Compound, Case, Theory, Remark, Band position (harmonic approximation) [cm-1], ν̃_harm with H replaced by ²H [cm-1]
OH-terminated α-cristobalite SiO₂(101) with 4.9 single Si-OH groups per nm², "band of the Si-O stretch of O bonded to Hf and Si (mixed with the Hf-O stretch of O bonded to Hf and Si; one mode per cell) at the reacting site after the step O-HfBr3* + H2O → O-HfBr2(OH)* + HBr (earlier: HfBr4 binds at O-H and loses Br as HBr), 1.6 nm² cell", r²SCAN+rVV10, such values missed their lab check in r2SCAN+rVV10; the product may have lower forms, 1044, 1042